Simulation summary

Task: estimate the TASK result for interstitial H near the interface of Al2O3 on As-terminated In0.5Ga0.5As(001) (1.6 Å into the In0.5Ga0.5As from interface 2, the lower As-terminated (001) face of In0.5Ga0.5As against Al2O3, bonded to 1 As at charge +1, bonded to 1 As at charge -1) (remark: one site in one model; its depth differs with its charge; the same calculation in HSE06 missed its lab check).
Answer: ε(+1/-1) − E_VBM, In0.5Ga0.5As 0.43 eV